DFT results

Compound, Space group, Functional, Result
Zr6NbBi, "Amm2, No. 38", PET-OMat-S (machine-learned potential), modulus of rigidity (Hill average) 19.26 GPa; VRH Young's modulus 53.92 GPa; ω_max(Γ) of the simulation cell 188.2 1/cm; Poisson's ratio (Hill) 0.400; aggregate compressional wave velocity VP 3.847 km/s; polycrystalline transverse sound velocity 1.572 km/s
Hf4ZrC2N3, "I4mm, No. 107", PET-OMat-S (machine-learned potential), modulus of rigidity (Hill average) 157.4 GPa; VRH Young's modulus 385.4 GPa; second-order elastic constant C11 438.0 GPa; second-order elastic constant C12 163.7 GPa; second-order elastic constant C13 101.0 GPa; second-order elastic constant C33 487.3 GPa
Ba2Zr3O8, C2/m, DFT-PBEsol, modulus of rigidity (Hill average) 40.80 GPa; VRH Young's modulus 108.8 GPa; Poisson's ratio (Hill) 0.334; aggregate compressional wave velocity VP 5.555 km/s; polycrystalline transverse sound velocity 2.775 km/s; Debye temperature ΘD from the average sound velocity 365.5 K
CsUO3Br, "P21/m, No. 11", DFT-PBEsol, modulus of rigidity (Hill average) 13.74 GPa; VRH Young's modulus 34.66 GPa; ω_max(Γ) of the simulation cell 845.5 1/cm; Poisson's ratio (Hill) 0.261; aggregate compressional wave velocity VP 2.692 km/s; polycrystalline transverse sound velocity 1.531 km/s
TaTe4Cl, "C2/c, No. 15", PET-OMAD-S+D3(BJ) (machine-learned potential), modulus of rigidity (Hill average) 17.13 GPa; VRH Young's modulus 44.76 GPa; ω_max(Γ) of the simulation cell 219.1 1/cm; Poisson's ratio (Hill) 0.306
BaRuZnP, "P4/nmm, No. 129", PET-OMAD-S (machine-learned potential), modulus of rigidity (Hill average) 20.30 GPa; VRH Young's modulus 53.62 GPa; second-order elastic constant C11 116.1 GPa; second-order elastic constant C12 35.59 GPa; second-order elastic constant C13 27.38 GPa; second-order elastic constant C33 60.48 GPa
V4Cr5, "I4/mmm, No. 139", PET-OMat-S (machine-learned potential), modulus of rigidity (Hill average) 58.10 GPa; VRH Young's modulus 159.4 GPa; second-order elastic constant C11 352.4 GPa; second-order elastic constant C12 136.7 GPa; second-order elastic constant C13 131.2 GPa; second-order elastic constant C33 367.1 GPa
ordered AgBTe0.25S0.25Se1.5, "P1, No. 1", PET-OMAD-S (machine-learned potential), modulus of rigidity (Hill average) 21.63 GPa; VRH Young's modulus 58.93 GPa; ω_max(Γ) of the simulation cell 627.5 1/cm; Poisson's ratio (Hill) 0.363; aggregate compressional wave velocity VP 4.033 km/s; polycrystalline transverse sound velocity 1.873 km/s
TaV5Nb, "P-1, No. 2", PET-OMat-S (machine-learned potential), "modulus of rigidity (Hill average) 25.45 GPa; VRH Young's modulus 72.61 GPa; ω_max(Γ) of the simulation cell 259.5 1/cm; E_mix (ref. Ta6Nb and V6Nb, both R-3) 22.50 meV atom⁻¹; Poisson's ratio (Hill) 0.426; aggregate compressional wave velocity VP 4.862 km/s"
Sc5CuSe2S6, R3m, PET-MAD-S 1.6 (machine-learned potential), "modulus of rigidity (Hill average) 25.36 GPa; VRH Young's modulus 67.99 GPa; ω_max(Γ) of the simulation cell 362.4 1/cm; E_mix (ref. Sc5CuS8 and Sc5CuSe8, both F-43m) 1.861 meV atom⁻¹; Poisson's ratio (Hill) 0.341; aggregate compressional wave velocity VP 5.507 km/s"
CuHg2AlTe4, "Pmn21, No. 31", PET-OMat-S (machine-learned potential), modulus of rigidity (Hill average) 16.60 GPa; VRH Young's modulus 43.79 GPa; Poisson's ratio (Hill) 0.319
Pb3Sn2SeTe4, I4/mmm, PET-OMAD-S (machine-learned potential), modulus of rigidity (Hill average) 20.69 GPa; VRH Young's modulus 53.18 GPa; second-order elastic constant C11 68.00 GPa; second-order elastic constant C12 48.19 GPa; second-order elastic constant C13 5.20 GPa; second-order elastic constant C33 119.1 GPa
Ag3Cu3Pt, "Cmcm, No. 63", MACE-MPA-0 (machine-learned potential), "modulus of rigidity (Hill average) 34.42 GPa; VRH Young's modulus 93.53 GPa; ω_max(Γ) of the simulation cell 216.2 1/cm; E_mix (ref. Ag3Cu4 and Ag3Pt4, both I4/mmm) -58.57 meV atom⁻¹; Poisson's ratio (Hill) 0.359; aggregate compressional wave velocity VP 3.752 km/s"
MgRh3In2, "Cmmm, No. 65", PET-OMAD-S (machine-learned potential), modulus of rigidity (Hill average) 74.11 GPa; VRH Young's modulus 190.5 GPa; Poisson's ratio (Hill) 0.285; aggregate compressional wave velocity VP 4.986 km/s; polycrystalline transverse sound velocity 2.734 km/s; Debye temperature ΘD from the average sound velocity 362.4 K
ZrSnGeSiO8, "Pm, No. 6", MACE-MPA-0 (machine-learned potential), modulus of rigidity (Hill average) 110.1 GPa; VRH Young's modulus 280.4 GPa; ω_max(Γ) of the simulation cell 796.1 1/cm; Poisson's ratio (Hill) 0.274; aggregate compressional wave velocity VP 7.950 km/s; polycrystalline transverse sound velocity 4.438 km/s
RbLiHgF6, "P312, No. 149", PET-MAD-S 1.6 (machine-learned potential), modulus of rigidity (Hill average) 9.63 GPa; VRH Young's modulus 25.82 GPa; second-order elastic constant C11 40.98 GPa; second-order elastic constant C12 22.97 GPa; second-order elastic constant C13 18.46 GPa; second-order elastic constant C33 41.43 GPa